DFT results

substrate-free Hf0.5Zr0.5O2 film 6 cation layers thick, cut parallel to the (101) plane of the tetragonal P42/nmc crystal, hkl referred to a 3.6×3.6×5.2 Å cell, Hf/Zr alternating planes, clean surfaces, 1 Mg substituting Hf and 1 O vacancy per 45 Å², dopants in cation layer 2 by LDA on r²SCAN+rVV10 geometries (remark: not checked against measurements; the doped film is only metastable) → solution energy of Mg taking up rock-salt MgO and giving off monoclinic HfO2 0.210 eV per Mg, change in the vacuum level difference across the slab relative to the undoped slab (surface closer to the dopants minus surface farther away) -0.92 eV
substrate-free ZrO2 film 6 cation layers thick, cut parallel to the (-111) plane of the monoclinic P21/c crystal, 1 Zr replaced by Mg in the middle of the film, with 1 O vacancy, per 44 Å² cell, no adsorbates by LDA on r²SCAN+rVV10 geometries (remark: not checked against measurements) → solution energy of Mg taking up rock-salt MgO and giving off monoclinic ZrO2 2.080 eV per Mg, magnitude of the doping-induced change in the vacuum-level step 0.13 eV